First-principles data

We ran ωB97M-V//ωB97X-D3(BJ) on gaseous CoF2(NH2) (name: amidodifluorocobalt) (remark: not checked against measurements) and found that its vertical ionisation energy (VIE) is 10.49 eV and its electron affinity (vertical) is 2.50 eV. We ran PBE0-D3(BJ)//ωB97X-D3(BJ) on gaseous AlBr (name: aluminium monobromide) and found that its vertical ionisation energy (VIE) is 9.03 eV and its adiabatic ionization energy is 8.95 eV. When gaseous RuH(CO) (name: carbonylhydridoruthenium) is calculated with r2SCAN-D4//ωB97X-D3(BJ) (remark: not checked against measurements), the vertical ionisation energy (VIE) is 8.22 eV, the adiabatic ionization energy is 8.16 eV and the electron affinity (vertical) is 0.92 eV. When gaseous SiCl2(OH)2 (name: dichlorodihydroxysilane) is calculated with r2SCAN-D4//ωB97X-D3(BJ) (remark: not checked against measurements), the vertical ionisation energy (VIE) is 11.00 eV, the adiabatic ionization energy is 10.74 eV, the adiabatic electron affinity is 0.31 eV and the negative-ion vertical detachment energy is 2.83 eV.